Computed values

2H-MoS2 (P63/mmc) with Ge on 2.08% of the S sites (7.7×10²⁰ cm⁻³), bulk layered crystal, periodic array of neutral dopants, at the undoped r2SCAN+rVV10 lattice, no spin-orbit coupling
functional: HSE06 on r2SCAN+rVV10 geometries
remark: not checked against measurements
change in CBM energy due to doping, with the host atom cores as reference: 0.008 eV
remaining spectral weight at the bottom of the conduction band: 95 %
fraction of the conduction band edge state on germanium: 0.2 %

tetragonal strontium titanium oxide, Hᵢ-Al_{Ti}, charge 0, C1 but nearly Cs symmetry, local vibrational mode: the highest of 3, mainly a stretch of O-H
functional: r²SCAN
remark: the perfect host has unstable modes in r2SCAN
harm. freq.: 3593 cm^-1
wavenumber ν̃ in the harmonic approximation for ²H on the defect's H site: 2615 cm^-1
¹⁸O-labelled mode wavenumber in the harmonic approximation (label replacing one ¹⁶O at 0.97 Å from the H of the defect): 3582 cm^-1

Ge(110):H, reaction Cl(g) + H* → HCl(g) (abstraction by a radical) at a surface Ge atom, 1.36 nm² supercell
functional: RPBE//r2SCAN+rVV10
remark: not checked against measurements
reaction energy ΔE, separated reactants → separated products: -1.56 eV
ΔE_rxn from the separated reactants to the adsorbed products, prior to desorption: -1.56 eV
energy of desorption of the gaseous product: 0.01 eV

periclase (magnesium monoxide), Snᵢ defect, in the most stable geometry along its diffusion pathway
functional: GGA-PBEsol
remark: not checked against measurements
algebraically smallest eigenvalue of Pij, the elastic dipole tensor, in the +4 charge state with EF at the valence-band edge (positive if the crystal expands): 37.4 eV
middle principal elastic dipole moment at charge +4, Fermi level at VBM (sign convention: positive expands the crystal): 37.5 eV
P_max(q = +4, EF = E_VBM), largest eigenvalue of the elastic dipole tensor (positive = expansion): 39.7 eV

hydrogen interstitial (H_i) in amorphous In-W oxide with In:W = 5:1, simulation cell of 165 atoms, sample ID 1, Fermi level at the conduction band bottom, energies vs. ½H₂
functional: HSE06 (relaxed in HSE06)
remark: a learned potential made the glass; the activation energy is too high, to judge by measurements on In-Ga-Zn oxides
E_form,min + E_mig (long-range), charge +1: 0.44 eV

Hf-O bond scission by aqueous HF₂⁻ in Hf(OSiH₃)₂(OH)-OSiH₃ (a model cluster for Hf silicate), plus 3 explicit H2O, etchant conc. 1 M, route beginning with attachment of the incoming group to the metal
functional: ωB97M-V/C-PCM//B3LYP-D4
remark: this method missed its lab check; the metal has fewer neighbors than in many solids, so may react far more easily than its film; the metal may hold too few waters; ωB97M-V's barriers on metals are below measured ones; forms with a further bridge, which can be much lower, were left out
Gibbs free energy barrier at 25 °C (largest rise from the reactants or any preceding minimum): 75.2 kJ/mol
log10(k_Eyring/s⁻¹) per bond at 25 °C with 1 mol/L etchant: -0.4

OH/H-terminated AlN(101̄0) (one OH on each surface Al, one H on each surface N), band of the N-H stretch of weakly hydrogen-bonded NH bonded to three Al (the lower in wavenumber of 2 such; one mode per cell) at the reacting site after the step O-H* + MoO2Cl2 → O-MoO2Cl* + HCl, 0.9 nm² surface cell
functional: GGA-PBEsol
remark: the product may have lower forms
average interatomic distance in the bonds that stretch: 1.040 Å

free-standing hexagonal BN monolayer with one B atom replaced by Co
functional: dielectric-dependent range-separated hybrid r2SCAN
remark: such values missed their lab check
(1+/0) charge transition level above the VBM: 0.84 eV
ε(+1/0) vs. vacuum: -7.01 eV
(0/1-) charge transition level above the VBM: 4.23 eV
ε(0/-1) vs. vacuum: -3.62 eV

adsorbate-free Ta(110), surface Ta atom (bonded to H and 10 Ta, and to Si of the adsorbate; 0.1 Å above the adsorbate-free surface's top heavy atom; Ta-Ta 2.85 to 3.37 Å, Ta-adsorbate Si 2.93 Å; one of 2 alike) beside reacted Si2H6 (split into H2Si2 (on Ta) and 4 × H (on Ta)), coverage 0.81 × 10¹⁴ cm⁻²
functional: r2SCAN on r2SCAN+rVV10 geometries
remark: other products may be lower
ground-state QTAIM charge of Ta: 0.22 e
Bader charge of Ta with the core hole (hole charge included): -0.49 e
initial-state ΔBE(Ta 4f7/2) range across like atoms (max − min): 0.11 eV

cubic nickel disilicide (space group Fm3̄m, cubic), migration of the C interstitial, C surrounded by 2 Si and 2 Ni at the rate-determining saddle point for three-dimensional diffusion
functional: r²SCAN
lower vibrational energy ħω of C perpendicular to the migration path (host atoms fixed): 51 meV
upper local-mode energy ħω_⊥ of carbon transverse to the path (frozen host): 101 meV

Zn:ZrO₂ in the antipolar Pbca phase, 3.12 cation% Zn, with compensating V_O on 1.56% of O sites, εxx = εyy = -2% referred to the polar phase's (001) plane, this phase's own lowest-energy orientation, one SQS realization, Zr₃₁ZnO₆₃
functional: DFT-LDA
remark: not checked against measurements
energy relative to the polar orthorhombic Pca2_1 film: -39.2 meV per formula unit

bare wurtzite ZnO(10-10), surface Zn atom (bonded to 3 O, and to Cl of the adsorbate; level with the adsorbate-free surface's top heavy atom) beside reacted BCl3 (split into BCl2 (on O and Zn) and Cl (on Zn)), coverage 0.75 per nm²
functional: PBEsol ΔSCF on r2SCAN+rVV10 geometries
remark: its lab check passed, but had no case like this; other products may be lower
Zn 2p3/2 BE shift from the substrate signal: 0.29 eV

Si(100)-(2×1):H with H–Si–Si–H dimers, surface Si atom (bonded to H and 2 Si, and to Ni of the adsorbate; 0.3 Å above the adsorbate-free surface's top heavy atom) beside the adsorbed product of the step Si-H* + NiCp2 → Si-Ni(C5H5)* + CpH, coverage 0.85 × 10¹⁴ cm⁻²
functional: HSE06 ΔSCF on r2SCAN+rVV10 geometries
remark: its lab check passed, but had no case like this; the product may have lower forms
Si 2p3/2 BE (vs. E_vac of the adsorbate-free surface, one-point calibration to experiment): 104.27 eV
Si 2p3/2 BE shift from the substrate signal: 0.36 eV

zircon (ZrSiO₄), Ru_{Si} defect
functional: r²SCAN
nearest-neighbour Ru–O distance, charge state -3: 1.97 Å
displacement of Ru from the lattice site in charge state -3: 0.93 Å
nearest-neighbour Ru–O distance, charge state -4: 1.98 Å
displacement of Ru from the lattice site in charge state -4: 0.99 Å

exchange equilibrium [WO₃(C₂H₄NO₂)(OH)]^2- + C₂H₅NO₂ <=> [WO₃(C₂H₄NO₂)₂]^2- + H₂O in aqueous medium, ligand, in any protonation state: glycinate
functional: ωB97M-V/SMD//B3LYP-D4 with 12 explicit outer waters plus a DLPNO-CCSD(T) correction found without them
remark: not checked against measurements, and ωB97M-V/SMD's mean absolute error on binding constants is 2.5 log units
log10 equilibrium constant (25 °C): 0.7

IrSi (space group Pnma), Br migration by the interstitial mechanism, at rest Br takes a site of Si and pushes that atom out
functional: r²SCAN
remark: not checked against measurements; the lowest interstitial has a host atom off its site, which may take a high barrier to reach; the small cell strains the interstitial, raising its energy; the small cell strains the saddle, raising its energy
diffusion barrier in the (001) plane without zero-point correction: 1.55 eV
(001) in-plane migration barrier with zero-point correction: 1.55 eV

adsorbate-free Ir(111), N atom (bonded to 2 C and Ta, and to Ir of the surface; one of 3 alike) of intact adsorbed Ta(NMe2)5, coverage 0.98 × 10¹⁴ cm⁻²
functional: RPBE ΔSCF on r2SCAN+rVV10 geometries
remark: not checked against measurements; partly dissociated, with a bond stretched by over 18%
core-level N 1s binding-energy shift (relative to N bonded to 2 C and Ta in gaseous Ta(NMe2)5, a mean over 5 such atoms, after adding the adsorbate-free surface's work function): 1.07 eV

hydroxylated monoclinic ZrO2(-111), with 4.5 bridging OH per nm², reaction O-H* + Zr(MeCp)2Me(OMe) → O-Zr(MeCp)2(OMe)* + CH4 (first ligand exchange), 1.33 nm² cell
functional: RPBE//r2SCAN+rVV10
remark: not checked against measurements
overall reaction energy ΔE (isolated reactants → isolated products): -0.67 eV
reaction energy ΔE at the best site sampled, with reactants and products at infinite separation: -0.99 eV
energy of the adsorbed products relative to the separated reactants, prior to desorption: -0.45 eV
volatile by-product desorption energy: -0.23 eV

amorphous indium gallium zinc oxide with an atomic ratio of In:Ga:Zn = 1:1:2, O atom (bonded to 3 In and 1 Zn; 2.63 Å from the defect) at an O vacancy holding two H (charge 0; as two H on metals; the missing O was bonded to 1 In, 1 Ga and 2 Zn; nearest metals In at 2.1 Å, Zn at 2.1 Å, Zn at 2.1 Å, Ga at 2.5 Å and Zn at 3.4 Å)
functional: LAK on r2SCAN geometries
remark: such values missed their lab check; a learned potential made the glass
¹⁷O NMR quadrupolar coupling parameter C_Q: 1.45 MHz

SnO₂(110) (rutile), hydroxylated, with 4.7 terminal OH/nm² and 4.7 bridging OH/nm², C atom (in C4H12N2Sn; bonded to 3 H and N; one of 4 alike) of the adsorbed product of the step O-H* + O-Sn(NMe2)3* → (O)2Sn(NMe2)2* + HNMe2 (earlier: Sn(NMe2)4 binds at O-H and loses NMe2 as HNMe2), coverage 0.78 × 10¹⁴ cm⁻²
functional: r2SCAN ΔSCF on r2SCAN+rVV10 geometries
remark: its lab check passed, but had no case like this; the product may have lower forms
C 1s BE (vs. E_vac of the adsorbate-free surface, one-point calibration to experiment): 291.24 eV

bare θ-TaN(0001), ending in Ta, ordered monolayer of the phosphonic acid C8H19O3P (R-PO(OH)2 → RPO3H* + ½ H2, R = octyl), 3.84 × 10¹⁴ molecules/cm², 2 per cell
functional: rev-vdW-DF2
remark: this kind of calculation missed its lab check; such changes were mostly too negative; a head's P has sunk onto the metal, so it's no plain phosphonate; a packing that reacted further is lower, so the layer may not last; a proton has passed between the heads, so the equation gives their average form
ΔWF upon coating: -2.16 eV

cubic niobium(IV) carbide (space group Fm3̄m, cubic), vacancy-mediated Hf diffusion, occupying the Nb lattice site, associated with a missing Nb atom
functional: PBEsol on r2SCAN geometries
remark: not checked against measurements; the ideal crystal is unstable in this method; activation energies built on it missed their lab check
Em (3D): 5.40 eV
highest saddle-point energy for solute jumps, relative to the most stable solute–vacancy pair: 5.40 eV

water attack facilitated by NH₃(aq) on the SiN_x model cluster Si(NH₂)F₂-N(SiH₃)₂ with rupture of the Si–N bond, 3 additional explicit water molecules, 1 M etchant, associative pathway, not the lowest path found
functional: PBE0-D3(BJ)/SMD//B3LYP-D4
remark: this method missed its lab check; ωB97M-V's Si-N barriers are far below those from measured etch rates
Gibbs free energy barrier at 25 °C (largest rise from the reactants or any preceding minimum): 37.0 kJ/mol

zero-bias MIM junction of FE HfO₂(001) (Pca2_1) with Mo(110) on both sides, 8 cation planes thick, bcc Mo strained to fit the film, abrupt single-domain model, polarization counted from cubic fluorite, polarized from bottom to top, with one O moved from the film's outermost layer into the electrode at the bottom interface, one per 79 Å², neutral cell
functional: RPBE on r2SCAN+rVV10 geometries
remark: the same calculation in r2SCAN+rVV10 missed its lab check
energy change on moving that oxygen atom into the electrode: 2.95 eV

monoclinic indium gallium zinc oxide (space group P2/m, monoclinic), Re_{Ga} defect, Ga and Zn ordered in rows, charge +1, spin 3/2, about C1 symmetry, nucleus: O with 1 Ga at 1.87 Å, 1 Re at 1.99 Å and 1 Zn at 2.08 Å, 1.99 Å from the atom with the most spin
functional: r2SCAN on HSE06 geometries
remark: in a test radical the isotropic part was over 25% off the all-electron value
isotropic ¹⁷O hyperfine constant A_iso: -30.4 MHz
anisotropic ¹⁷O hyperfine coupling constant b (A∥ = a + 2b): 3.91 MHz

α-aluminium oxide (space group R3̄c, rhombohedral), La_{Al}-Hf_{Al}, charge +2, spin 1/2, about C1 symmetry, nucleus: O with 4 Al at 1.88 to 2.23 Å and 1 O at 2.08 Å, with the most spin
functional: HSE
l = 1 component of the spin population in the atom's PAW sphere: 0.448 electrons

bare (110)-oriented RuAl surface, ordered monolayer of the carboxylic acid C8H8O2 (R-COOH → RCOO* + ½ H2, R = benzyl), 3.99 × 10¹⁴ molecules/cm², 2 per cell
functional: rev-vdW-DF2
remark: this kind of calculation missed its lab check; r2SCAN+rVV10's magnetism here may be an artefact; such tilts were far too large
average tail tilt angle from the surface normal: 68 deg

aqueous reaction H14F2Si10 (SMILES F[Si]1(F)[SiH]2[SiH2][SiH]3[SiH2][SiH]([SiH2]2)[SiH2][SiH]1[SiH2]3) + S(O)2(OH)(OOH) → H14F2OSi10 (SMILES F[Si]1(F)O[SiH]2[SiH2][SiH]3[SiH2][SiH]([SiH2]2)[SiH2][SiH]1[SiH2]3) + H2SO4, 1 M undissociated species in pure water, implicit solvent only
functional: DLPNO-CCSD(T)/CBS//B3LYP-D4 plus ωB97M-V/SMD solvation
remark: checked against only a few measurements
reaction Gibbs energy ΔrG at 25 °C: -546.1 kJ/mol

non-crystalline GeSe, reaction Ge-Ge + NH3 → Ge-NH2 + H-Ge of one molecule with one Ge-Ge bond, at one typical 2.6 Å bond, attacked Ge bonded to 3 Se and 1 Ge, leaving Ge bonded to 2 Se and 1 Ge at 94° and 103° to the bond
functional: rev-vdW-DF2 on r2SCAN+rVV10 geometries
remark: barely checked against measurements; a learned potential made the glass; other bonds change too; probably about 0.2 eV too low, to judge by coupled cluster on molecules; includes the molecule's move from another atom, where it may react more easily; the attacked bond doesn't fully break
ΔE‡ relative to the molecule's lowest minimum beside the bond: 1.96 eV

amorphous Ga-Zn oxide (Ga:Zn = 5:1), Ga atom (bonded to 4 O; 3.73 Å from the defect) at interstitial H (charge -1; as a hydroxyl; nearest metals Zn at 2.5 Å, Ga at 2.5 Å, Ga at 2.5 Å, Ga at 2.6 Å and Ga at 2.8 Å)
functional: LAK on r2SCAN geometries
remark: such values missed their lab check; a learned potential made the glass; metals trap two of the electrons; includes a lasting rearrangement of the glass
⁷¹Ga quadrupole coupling C_Q (eQV_zz/h): -20.9 MHz

a-ZrO₂/a-Al₂O₃ stack, Zr atom (bonded to 6 O at 2.04 to 2.31 Å; 3.6 Å from the defect's centre; 3.6 Å into the amorphous ZrO2 from the interface) at an O vacancy (charge +2; 4.2 Å into the amorphous ZrO2 from the interface) in a stack
functional: PBEsol ΔSCF on HSE06 geometries
remark: atoms' shifts narrowly missed their lab check; one small model of the interface; includes a wider rearrangement of the stack; atoms move off their sites
Zr 3d core-level shift relative to the same atom in the defect-free structure: 0.32 eV
ΔEB^initial(Zr 3d) vs. the same atom without the defect: 0.34 eV
final-state contribution to the Zr 3d core-level shift relative to the same atom without the defect: -0.02 eV

first saddle point on the reaction path for Si–O bond rupture by H₃PO₄ in water-solvated Si(OH)₂F-OSiH₃ (cluster model for SiO₂), 2 further explicit waters, etchant at 1 mol/L, associative path; at this point: Si-O forms
functional: B3LYP-D4/C-PCM
Si–O_LG distance (LG: leaving group): 1.616 Å
magnitude of the unstable-mode frequency: 148 cm^-1
length of the forming Si–O bond: 2.337 Å
entering group–reaction centre–leaving group angle: 81 deg